Within r²SCAN, intermetallic Mg6Ir2Ag (space group No. 164) is found to have a lattice parameter a of 4.558 angstrom, a lattice parameter c of 8.488 angstrom, a mass density of 6.937 g/cm³ and a mean nearest-neighbour distance of 2.686 angstrom.